Formula; Case; Theory; Remark; Charge state with minimum formation energy at the ZnO VBM [e]; Favored charge state under n-type-limit conditions, E_F = E_C of ZnO [e]
O vacancy with added NH near the interface of amorphous Al2O3 on ZnO(11-20); 0.5 Å deep in a-Al2O3, measured from interface 1; HISS; "one site in one model; shallow levels aren't counted; its depth differs with its charge"; 2; 0.00